First-principles data

| Compound | System | Theory | Shortest bond from adsorbate Cl to surface Ir [Å] |
|---|---|---|---|
| atomic Cl on IrSi(011), Si termination, axis convention b < a < c, precovered by 19.1 Ir per nm² | A = 1.57 nm² | rev-vdW-DF2 | 2.33 |